{"compound": "α-Zr", "space_group": "P6_3/mmc, No. 194", "system": "(10-10)-oriented surface, 8.3 Å thick film", "method": "DFT (PBEsol)", "average DOS within approximately ±0.4 eV of the Fermi level [states/eV per atom]": 1.733}
{"compound": "ZrSSe", "space_group": "P3m1", "system": "sheet, 5 layers", "method": "PBE+D3(BJ)", "electron affinity (EA) [eV]": 5.28}
{"compound": "Mo2 Se3 Te1", "space_group": "Pmc2_1, No. 26", "method": "DFT (PBE)", "remark": "doubtful", "electron effective mass [m_0]": 0.52}
{"compound": "4H(b)-TaSe2", "system": "2D slab, 1L", "method": "DFT-LDA", "average DOS within approximately ±0.2 eV of the Fermi level [states/eV per atom]": 0.621}
{"compound": "Ga3 S1 Se2", "space_group": "Cm, No. 8", "method": "HSE06@PBE", "calculated band gap [eV]": 1.76}
{"compound": "Cu", "system": "(1 1 0)-oriented surface, 5.0 Å thick film", "method": "MACE-MPA-0 (machine-learned potential)", "surface energy per unit area [J/m²]": 1.52, "lab value": "Cu (fcc, Fm-3m): mean surface energy 1.7 J/m²"}
{"compound": "orthorhombic-I HfO2", "space_group": "Pbca, No. 61", "system": "(0 0 1)-oriented surface, 5.0 Å thick film", "method": "vdW-DF-C09", "calculated E_g^dir [eV]": 3.249, "lab value": "bulk HfO2 (phase not stated): smallest direct gap 5.9 eV"}
{"compound": "C2 Si1 Ta1", "space_group": "R3m, No. 160", "method": "DFT (PBE)", "average DOS within approximately ±0.2 eV of the Fermi level [states/eV per atom]": 0.389, "Fermi-surface average of v_F [10⁵ m/s]": 3.646}
{"compound": "Ge2 Pb1 Si1", "space_group": "P-4m2, No. 115", "system": "neutral F in an interstitial position (F_i), 32 atoms per supercell, pure elements as reference", "method": "DFT-LDA", "remark": "doubtful: it includes the strain energy of another functional's geometry", "E_form [eV]": -2.61}
{"compound": "Al2 Ru1", "space_group": "I4/mmm, No. 139", "system": "(1 1 0)-oriented surface, 13.3 Å thick film", "method": "SCAN", "electron work function [eV]": 4.51}
{"compound": "InAlPSb", "space_group": "P1", "system": "Fe substituting for Al (site 3 of 3), 1 in 6", "method": "DFT (PBE)", "a [Å]": 4.121, "unit cell dimension b [Å]": 7.573, "lattice parameter c [Å]": 11.43, "average nearest-neighbor distance at the 4-coordinate dopant site [Å]": 2.432, "relative variation of the volume per atom [%]": -1.450}
{"compound": "Al3 As5 Ga3 Sb1", "space_group": "P3m1, No. 156", "system": "Si substituting for Ga (Si_Ga) (next to 1 As and 3 Sb), 8.33% Si doping", "method": "r2SCAN meta-GGA", "a [Å]": 4.074, "lattice parameter c [Å]": 19.90, "average nearest-neighbor distance at the 4-coordinate dopant site [Å]": 2.517, "relative variation of the volume per atom [%]": 0.233}
{"compound": "SnGeSi2O8", "space_group": "Pmmm", "system": "Bi substituting for Sn, 1 in 4", "method": "DFT (PBE)", "a [Å]": 2.899, "unit cell dimension b [Å]": 6.353, "lattice parameter c [Å]": 6.432, "average nearest-neighbor distance at the 6-coordinate dopant site [Å]": 2.124, "relative variation of the volume per atom [%]": 2.264}
{"compound": "N4 O1 S1 Ti4", "space_group": "Cm, No. 8", "system": "C substituting for N (C_N) (site 1 of 2), site fraction 1/12", "method": "DFT (PBE)", "a [Å]": 5.998, "unit cell dimension b [Å]": 10.69, "lattice parameter c [Å]": 5.422, "average nearest-neighbor distance at the 3-coordinate dopant site [Å]": 2.015, "relative variation of the volume per atom [%]": 1.373}
{"compound": "Co1 Ge1 Ir1 Si1", "space_group": "P2_1, No. 4", "system": "(0 0 1)-oriented surface, 14.1 Å thick film", "method": "r2SCAN meta-GGA", "average DOS within approximately ±0.2 eV of the Fermi level [states/eV per atom]": 0.601}
{"compound": "Au1 Ca3", "space_group": "Pnma, No. 62", "method": "DFT-LDA", "remark": "doubtful: it includes the strain energy of another functional's geometry", "enthalpy of formation [eV atom⁻¹]": -0.49}
{"compound": "Mg3Se2S", "space_group": "Cmc21", "method": "DFT (PBEsol)", "mean high-frequency relative permittivity": 4.539, "static refractive index n(0) averaged over directions": 2.131}
{"compound": "Ag1 Bi1 I4", "space_group": "Imma, No. 74", "method": "DFT (PBE)", "enthalpy of formation [eV atom⁻¹]": -0.50}
{"compound": "orthorhombic perovskite SrHfO3", "space_group": "Pnma, No. 62", "system": "(0 0 1)-oriented surface, 11.5 Å thick film", "method": "DFT (PBE)", "remark": "doubtful: it includes the strain energy of another functional's geometry", "surface energy per unit area [J/m²]": 1.24}
{"compound": "Ge2 Mn6 Si4 Y1", "space_group": "P6/mmm, No. 191", "method": "DFT (PBE)", "enthalpy of formation [eV atom⁻¹]": -0.41}
{"compound": "C4 Pd1 Pt1 Rb4", "space_group": "C2/m, No. 12", "system": "(0 1 0)-oriented surface, 5.3 Å thick film", "method": "HSE06@PBE", "electron affinity (EA) [eV]": 0.67}
{"compound": "B4 MgS", "system": "As substituting for S (As_S), 6.25% As doping", "method": "SCAN", "calculated largest energy gap near the Fermi level [eV]": 2.461, "calculated occupied-unoccupied gap [eV]": 0.760}
{"compound": "rutile VO2", "space_group": "P42/mnm", "system": "(100) surface, 9.1 Å film", "method": "DFT (PBE)", "remark": "doubtful: it includes the strain energy of another functional's geometry", "surface energy per unit area [J/m²]": 0.60}
{"compound": "B1 PbTe", "system": "(0 0 1)-oriented surface, 16.1 Å thick film", "method": "DFT (PBEsol)", "electron affinity (EA) [eV]": 3.82, "lab value": "PbTe (cubic, Fm-3m): electron affinity 4.6 eV (298 K)"}
{"compound": "Mn1 S1", "space_group": "R-3m, No. 166", "system": "Bi substituting for Mn (Bi_Mn), site fraction 1/14", "method": "PET-OMat-S (machine-learned potential)", "substitution energy [eV]": 1.98}
{"compound": "Sc2MnSe4", "space_group": "I41/amd", "system": "Cr substituting for Mn, 1 in 4", "method": "DFT (PBE)", "a [Å]": 7.878, "lattice parameter c [Å]": 11.13, "average nearest-neighbor distance at the 4-coordinate dopant site [Å]": 2.520, "relative variation of the volume per atom [%]": -0.266}
{"compound": "Al1 Ga2 N3", "space_group": "Imm2, No. 44", "system": "(0 1 0)-oriented surface, 18.9 Å thick film", "method": "DFT (PBEsol)", "surface energy per unit area [J/m²]": 1.95}
{"compound": "fluorite-type Al2Cu", "space_group": "Fm-3m", "method": "DFT (PBEsol)", "average DOS within approximately ±0.4 eV of the Fermi level [states/eV per atom]": 0.275}
{"compound": "gupeiite (Fe3Si)", "system": "(1 1 0)-oriented surface, 9.9 Å thick film", "method": "DFT-LDA", "calculated band gap [eV]": 0.00, "lab value": "bulk Fe3Si (Fm-3m): band gap 0 eV (metallic, no gap)"}
{"compound": "Al1 Cd1", "space_group": "R-3m, No. 166", "system": "(10-10)-oriented surface, 6.0 Å thick film", "method": "DFT (PBE)", "remark": "doubtful", "average DOS within approximately ±0.2 eV of the Fermi level [states/eV per atom]": 0.492}
{"compound": "C11b NbSi2", "method": "DFT (PBEsol)", "a [Å]": 3.257, "lattice parameter c [Å]": 8.202}
{"compound": "Ga1 In2 Se4", "space_group": "P3m1, No. 156", "method": "PBE+D3(BJ)", "average DOS within approximately ±0.2 eV of the Fermi level [states/eV per atom]": 0.447}